DFT results

- TiCu2Al (Fm-3m), Zr substituting for Ti, 1 in 8: r2SCAN+SOC density of states within about 0.4 eV of the Fermi level 0.407 states/eV per atom
- ScRu4Sn3 (I4/mmm), Al substituting for Sn (site 2 of 2), 1 in 12: MVS density of states within about 0.4 eV of the Fermi level 0.360 states/eV per atom
- Mg4PtSn (R-3m), In substituting for Mg (10-fold site), 6.25% In: r2SCAN+SOC (remark: doubtful: the k-mesh, or the interpolation on it, may be too coarse) density of states within about 0.4 eV of the Fermi level 0.348 states/eV per atom
- Ta2Nb2CrC5 (R-3m), Hf substituting for Ta, 1 in 8: DFT (r2SCAN) density of states within about 0.4 eV of the Fermi level 0.281 states/eV per atom, spin polarisation near the Fermi level 0.85 %, net spin moment of the cell 9.046 μB, largest spin moment on one atom 2.292 μB
- BaMg3Ga2 (C2/m): HSE03 density of states within about 0.4 eV of the Fermi level 0.413 states/eV per atom
- ZnGa3Al12 (P4/mmm), Ge substituting for Al (site 3 of 5), 1 in 24: hybrid DFT (HSE06) density of states within about 0.4 eV of the Fermi level 0.319 states/eV per atom
- Nb13Au3 (Pmmm), neutral interstitial C atom, supercell of 32 atoms: hybrid DFT (HSE06) density of states within about 0.4 eV of the Fermi level 0.765 states/eV per atom
- Hf4SiN3 (P63/mmc), neutral Hf vacancy (6-fold site), 48-atom cell: DFT (LDA) (remark: doubtful) density of states within about 0.4 eV of the Fermi level 0.261 states/eV per atom